Crystal  Space group  Case  Functional  Remark  Surface formation energy [J m-2]
gadolinium monosilicide(0 1 0) surface  Pnma, #62  3.8 Å thin film  PBEsol+U  doubtful: it includes the strain energy of another functional's geometry  1.36
KLi2Sb(0 1 0) surface  Pmmn, #59  14.0 Å thin film  PET-OMat-S (machine-learned potential)  -  0.33
In6Sn7(0001) surface  R-3m, #166  10.1 Å thin film  MACE-MPA-0 (machine-learned potential)  -  0.32
BaNiSb  P213  (001) surface, 3.4 Å film  r2SCAN meta-GGA  -  0.66
V5MoMn4(1 1 0) surface  P4/mmm, #123  8.1 Å thin film  HISS  doubtful: it includes the strain energy of another functional's geometry  3.73
ScPt3Al2(10-10) surface  P6_3/mmc, #194  11.1 Å thin film  GAM  doubtful: it includes the strain energy of another functional's geometry  2.00
RbUAuTe3(1 1 0) surface  Cmcm, #63  8.3 Å thin film  r2SCAN meta-GGA  doubtful: it includes the strain energy of another functional's geometry  0.39
CaZnSi(11-20) surface  P6_3/mmc, #194  8.4 Å thin film  DFT-LDA  -  1.50
pyrite-type magnesium ditelluride(1 1 0) surface  -  5.0 Å thin film  DFT (PBEsol)  -  0.44
IrIn2O6(0 0 1) surface  P4_2/mnm, #136  19.7 Å thin film  r2SCAN meta-GGA  -  1.68
Hf2PtSi2(1 0 0) surface  P4/mbm, #127  12.6 Å thin film  PET-OMat-S (machine-learned potential)  -  1.83
Sc6Zn5Sn(0 1 0) surface  Cmmm, #65  21.3 Å thin film  DFT-LDA  doubtful: it includes the strain energy of another functional's geometry  1.60
WFe5Al4(1 1 0) surface  P4/mmm, #123  8.1 Å thin film  EAM (force field)  -  1.55
MgNbZn2  P4/mmm  (110) surface, 8.3 Å film  DFT (PBEsol)  -  1.43
MgPtSn  P-62m  (10-10) surface, 10.7 Å film  HSE06 hybrid DFT  doubtful: it includes the strain energy of another functional's geometry  1.20
Mg4La2PtPd  Amm2  (010) surface, 8.5 Å film  r²SCAN+D3(BJ)+SOC  doubtful: it includes the strain energy of another functional's geometry  1.22
CsCdInP2(1 0 0) surface  C2/m, #12  13.7 Å thin film  rev-vdW-DF2  doubtful: it includes the strain energy of another functional's geometry  0.34
Cr2SbTe6(11-20) surface  P-31m, #162  3.5 Å thin film  r2SCAN meta-GGA  not the ground state  0.37
Ta3Nb5  P4/mmm  (110) surface, 6.9 Å film  HSE06 hybrid DFT  doubtful: it includes the strain energy of another functional's geometry  2.37
SrMnTeO6(11-20) surface  P312, #149  7.6 Å thin film  r2SCAN meta-GGA  -  1.35
RhPd(11-20) surface  P3m1, #156  9.5 Å thin film  DFT (PBEsol)  -  2.34
Y3RuAl3Sn2(10-10) surface  P-62m, #189  18.6 Å thin film  r²SCAN+SOC  doubtful: it includes the strain energy of another functional's geometry  1.16
Pd7In(1 0 0) surface  I4/mmm, #139  7.8 Å thin film  DFT (PBEsol)  -  1.77
Ca2Zn3In(0 1 0) surface  Cm, #8  4.5 Å thin film  r2SCAN meta-GGA  -  0.91
InSn  I41/amd  (110) surface, 3.4 Å film  DFT (PBEsol)  -  0.59
TaFeGe(11-20) surface  P6_3mc, #186  6.1 Å thin film  r2SCAN meta-GGA  -  1.98
tritin tetroxide(1 0 0) surface  Pbam, #55  10.9 Å thin film  vdW-DF-C09  doubtful: it includes the strain energy of another functional's geometry  0.48
AgCuAu2Sn2(1 1 0) surface  Cmme, #67  5.3 Å thin film  PET-OMat-S (machine-learned potential)  -  0.50
Pd2TeSe6(0001) surface  P-31m, #162  4.8 Å thin film  DFT (PBEsol)  -  0.24
ThIrSi3  I4mm  (100) surface, 8.5 Å film  PET-OMat-S (machine-learned potential)  -  1.28
ZrRhCuIn  F-43m  (110) surface, 11.3 Å film  r²SCAN+D3(BJ)  -  1.91
potassium hydrosulfide(11-20) surface  R3m, #160  7.4 Å thin film  DFT-LDA  doubtful: it includes the strain energy of another functional's geometry  0.28